First-principles data

## Ti₂VSe₆ (C2/m)
r2SCAN+rVV10 results
net magnetisation M of the isolated layer: 1.41 μB per formula unit
monolayer thickness between outermost atomic centers: 3.11 Å
single-layer strain on separation from the parent crystal: 0.0 %
layer-to-layer distance in the crystal: 6.31 Å
shortest interlayer contact distance d_min: 3.79 Å

## Nb₂Se₃ (P2₁/m)
r2SCAN+rVV10 results
net magnetisation M of the isolated layer: 0.38 μB per formula unit
monolayer thickness between outermost atomic centers: 3.60 Å
layer-to-layer distance in the crystal: 6.50 Å
shortest interlayer contact distance d_min: 3.61 Å

## MnInCl₆ (C2)
r2SCAN+U+rVV10 results
net magnetisation M of the isolated layer: 4 μB per formula unit
monolayer thickness between outermost atomic centers: 2.90 Å
layer-to-layer distance in the crystal: 5.82 Å
shortest interlayer contact distance d_min: 3.59 Å

## PdVTe4 (Cm)
r2SCAN+rVV10 results
net magnetisation M of the isolated layer: 1.1 μB per formula unit
monolayer thickness between outermost atomic centers: 3.72 Å
layer-to-layer distance in the crystal: 6.19 Å
shortest interlayer contact distance d_min: 3.66 Å

## YCrBr₆ (C2)
r2SCAN+U+rVV10 results
net magnetisation M of the isolated layer: 3 μB per formula unit
monolayer thickness between outermost atomic centers: 3.01 Å
layer-to-layer distance in the crystal: 6.23 Å
shortest interlayer contact distance d_min: 3.78 Å

## NbV₂S₆ (C2/m)
r2SCAN+rVV10 results
net magnetisation M of the isolated layer: 2.65 μB per formula unit
monolayer thickness between outermost atomic centers: 2.95 Å
single-layer strain on separation from the parent crystal: 0.0 %
layer-to-layer distance in the crystal: 5.97 Å
shortest interlayer contact distance d_min: 3.52 Å

## EuMn₂O₈ (P3̄m1)
r2SCAN+rVV10 results
net magnetisation M of the isolated layer: 7 μB per formula unit
monolayer thickness between outermost atomic centers: 6.80 Å
single-layer strain on separation from the parent crystal: -0.9 %
layer-to-layer distance in the crystal: 4.90 Å
shortest interlayer contact distance d_min: 3.03 Å

## AlCrSe₃ (Cmc2₁)
r2SCAN+rVV10 results
net magnetisation M of the isolated layer: 3 μB per formula unit
monolayer thickness between outermost atomic centers: 7.11 Å
layer-to-layer distance in the crystal: 9.68 Å
shortest interlayer contact distance d_min: 3.88 Å

## Cr₂TiTe₆ (C2/m)
r2SCAN+rVV10 results
net magnetisation M of the isolated layer: 5.41 μB per formula unit
monolayer thickness between outermost atomic centers: 3.50 Å
single-layer strain on separation from the parent crystal: -1.7 %
layer-to-layer distance in the crystal: 6.65 Å
shortest interlayer contact distance d_min: 3.90 Å

## BaCaPdAl (R3m)
r2SCAN+rVV10 results
net magnetisation M of the isolated layer: 0.40 μB per formula unit
monolayer thickness between outermost atomic centers: 3.97 Å
single-layer strain on separation from the parent crystal: 2.9 %
layer-to-layer distance in the crystal: 8.16 Å
shortest interlayer contact distance d_min: 4.53 Å

## LaBr2 (P63/mmc)
r2SCAN+rVV10 results
net magnetisation M of the isolated layer: 1 μB per formula unit
monolayer thickness between outermost atomic centers: 3.86 Å
single-layer strain on separation from the parent crystal: 0.0 %
layer-to-layer distance in the crystal: 6.93 Å
shortest interlayer contact distance d_min: 3.88 Å

## CrOF (Cmcm)
r2SCAN+U+rVV10 results
net magnetisation M of the isolated layer: 3 μB per formula unit
monolayer thickness between outermost atomic centers: 4.20 Å
layer-to-layer distance in the crystal: 6.51 Å
shortest interlayer contact distance d_min: 2.77 Å